First-principles data

a-InGaZnO$_4$, O atom (bonded to 2 In and 1 Ga at 1.90 to 2.09 Å), quenched structure 4, no defects; LAK on r2SCAN geometries (remark: such values missed their lab check; a learned potential made the glass); ¹⁷O quadrupole coupling constant (C_Q): 3.14 MHz